{"compound": "amorphous SiO2 with 4.1 OH per nm²", "system": "gain peak (mostly the wag of CH2 bonded to C and N) in the infrared difference spectrum (after less before, reacting groups only, field normal to the surface, 20 cm-1 line width) of the step O-H* + (O)2Hf(NEtMe)2* → (O)3Hf(NEtMe)* + HNEtMe (earlier: Hf(NEtMe)4 binds at O-H and loses NEtMe as HNEtMe, then the grafted group loses NEtMe as HNEtMe to another O-H), 1.5 nm² cell", "method": "r2SCAN+rVV10", "remark": "such values missed their lab check in r2SCAN+rVV10; one small patch, and a learned potential made the glass; the product may have lower forms", "harmonic frequency [cm⁻¹]": 1380}